DFT results

Ta5GaSi2 (Fmmm), Cd substituting for Ga, 1 in 4 by HSE => density of electronic states g(E) within roughly 0.4 eV on either side of the Fermi level 0.207 states/eV per atom
monoclinic CoNi4Al5 (C2/m) by PET-OMat-S (machine-learned potential) => isotropic shear modulus μ (Hill approximation) 71.72 GPa, E_VRH 187.1 GPa, Hill-averaged Poisson ratio 0.304, polycrystalline longitudinal sound velocity 6.542 km/s, polycrystalline transverse sound velocity 3.471 km/s, θ_D from the mean sound velocity 505.1 K
orthorhombic RbSb (P212121), Bi substituting for Sb (7-fold site), sublattice concentration 1/16 by HSE => theoretical maximum bandgap in the neighbourhood of the Fermi energy 1.071 eV, theoretical E_gap (HOMO-LUMO) 1.071 eV; vs measured: undoped RbSb (P212121): band gap 0.88 eV
(11-20) trigonal YGaGe surface (P3m1), 6.2-Å-thick slab by HSE => theoretical bandgap energy 0.00 eV
CuZr2Sb3 (P-4m2), neutral Sb vacancy (8-fold site), 24-atom cell by GGA-PBEsol => density of electronic states g(E) within roughly 0.4 eV on either side of the Fermi level 0.639 states/eV per atom
(100) monoclinic Ta2Nb4CN5 surface (C2/m), 16.9-Å-thick slab by HSE => density of electronic states g(E) within roughly 0.2 eV on either side of the Fermi level 0.230 states/eV per atom
NiCuAl (Cmcm), (010) surface, 11.7 Å film by EV93 => WF 4.25 eV
MgZnSiO4 (Cm) by GGA-PBEsol => theoretical maximum bandgap in the neighbourhood of the Fermi energy 2.349 eV, theoretical E_gap (HOMO-LUMO) 2.349 eV
trigonal HfCo3Al2 (P-3m1), neutral Co vacancy (next to 4 Al and 4 Hf), calculated in a cell of 36 atoms by r²SCAN (remark: doubtful) => average outward displacement of the defect's nearest neighbors -0.053 Å, maximum atomic displacement in the host lattice 0.171 Å
monoclinic ordered Sn0.25Ge0.625Si0.125 (Pm) by AM05 => density of electronic states g(E) within roughly 0.4 eV on either side of the Fermi level 0.076 states/eV per atom
tetragonal Ca5SbP2 (I4/mcm), neutral Ca interstitial, calculated in a cell of 32 atoms by HSE => density of electronic states g(E) within roughly 0.4 eV on either side of the Fermi level 0.188 states/eV per atom
cubic WN (Pm-3m) by MS2 => density of electronic states g(E) within roughly 0.4 eV on either side of the Fermi level 0.288 states/eV per atom
TeO3, N substituting for O in a sheet, 1 in 24 by GGA-PBEsol => theoretical E_gap (HOMO-LUMO) 1.028 eV
monoclinic ordered In0.75Ga0.25S (Pm), Se substituting for S (site 4 of 4), sublattice concentration 1/16 by HSE => cell length a 5.046 Å, b lattice parameter 3.881 Å, lattice parameter c 10.29 Å, average of the 3 shortest interatomic distances from the doping site 2.570 Å, relative change in mean atomic volume 0.735 %
Sc6HfZrO2 (Cm) by optPBE-vdW => density of electronic states g(E) within roughly 0.4 eV on either side of the Fermi level 1.081 states/eV per atom
Rb2TeBr4I2 (I4/m), (101) surface, 19.1 Å film by HSE => theoretical E_g^dir 2.562 eV